Computed values

* Ho2CuB8O16 (Pbam): r2SCAN site moments without 4f moments (Cu) 0.71 μB
* Pr2Co2I (P63/mmc): r²SCAN+rVV10 site moments without 4f moments (Pr) -0.11 μB, site moments without 4f moments (Co) 1.71 μB
* DyCo12B6 (R-3m): r2SCAN site moments without 4f moments (Dy) -0.09 μB, site moments without 4f moments (B) -0.06 μB
* Nd5Co21B4 (P6/mmm): r2SCAN site moments without 4f moments (B) -0.08 μB
* Cs2HoNp3O12 (R-3m): r2SCAN site moments without 4f moments (Np) 0.63 μB
* Ba3Ho2OsO9 (P-3m1): r2SCAN site moments without 4f moments (Os) 0.90 μB
* Nd2Co(SO4)2(TeO3)2 (P-1): r²SCAN+U site moments without 4f moments (Co) 2.62 μB
* Rb2PrUS4 (P2/m): r²SCAN+rVV10 site moments without 4f moments (Pr) 0.03 μB, site moments without 4f moments (U) 2.57 μB
* ErFe4B (P6/mmm): r2SCAN site moments without 4f moments (B) -0.20 μB
* TmNpO4 (R-3m): r2SCAN site moments without 4f moments (Np) 1.81 μB
* Er2CuGe4O12 (P-1): r²SCAN+U site moments without 4f moments (Cu) 0.74 μB
* Tb2NiMnO6 (P21/c): r²SCAN+U site moments without 4f moments (Ni) 1.65 μB, site moments without 4f moments (Mn) 2.71 μB